DFT results

| Compound | System | Functional | Remark | Defect segregation energy with respect to bulk MoSi₂ (negative = bound) [eV] |
|---|---|---|---|---|
| diffusion of the pair of substitutional S and a vacancy on Si sites along the coincidence interface of tetragonal MoSi2(110) with TiN(001) | coincidence-site match of 6:12 surface cells, θ = 1.7°, TiN strain 2.7%, -3.8% | GGA-PBEsol | the same calculation in r2SCAN missed its lab check; an idealized interface | -1.90 |